DFT results

SrPbO₂ (P4/mmm) was studied in WC (remark: doubtful: it includes the strain energy of another functional's geometry), where its mixing energy relative to SrO and PbO in the Fm3̄m structure equals -45.99 meV per atom.